Computed values

[r²SCAN+rVV10] CsSc₂O₂N (space group P3̄m1, no. 164): bulk modulus = 132 GPa
[r2SCAN meta-GGA] YHf2Au7 (space group P4/nmm): bulk modulus = 147 GPa